Crystal & Space group & Method & Result \\
\hline
FeC6N6H4 & No. 14 & r2SCAN+rVV10 & average electron effective mass 6.70 m0 \\
TaV5Pt2 & No. 115 & r²SCAN & nearest-neighbour spacing d(V–V) 2.42 angstrom; nearest-neighbour Ta–V distance 2.46 angstrom; nearest-neighbour V–Pt distance 2.70 angstrom \\